| Compound | Symmetry | Method | Excess of the least direct gap over the band gap by DD-r2SCANH [eV] |
|---|---|---|---|
| antifluorite Li2S | - | DD-r2SCANH | 1.12 |
| ZnAl2SiN4 | Pmc21 | DD-r2SCANH with spin-orbit coupling | 0.20 |
| TiMgSb2O8 | #65 | DD-r2SCANH with spin-orbit coupling | 0.00 |
| In4S3 | #58 | DD-r2SCANH with spin-orbit coupling | 0.00 |
| BeGeN2 | #33 | DD-r2SCANH with spin-orbit coupling | 0.00 |
| double perovskite YBa2SbO6 | - | DD-r2SCANH with spin-orbit coupling | 0.00 |
| ordered ZnTe0.8Se0.2 | #156 | DD-r2SCANH with spin-orbit coupling | 0.00 |
| Li5AsO5 | #12 | DD-r2SCANH with spin-orbit coupling | 0.32 |
| Al3Si9O3N13 | #176 | DD-r2SCANH | 0.00 |
| AuLiGe2Cl6 | #148 | DD-r2SCANH with spin-orbit coupling | 0.10 |
| MgAl2SiN4 | Pmn21 | DD-r2SCANH | 0.14 |
| GaZnCd2Si2As5S | #1 | DD-r2SCANH with spin-orbit coupling | 0.00 |
| NaAsP2S6 | #1 | DD-r2SCANH with spin-orbit coupling | 0.50 |
| In2CdGeN4 | #62 | DD-r2SCANH with spin-orbit coupling | 0.00 |
| TaAuCu2Te4 | #28 | DD-r2SCANH with spin-orbit coupling | 0.17 |
| LiGa4As3Te2 | I-4m2 | DD-r2SCANH with spin-orbit coupling | 0.00 |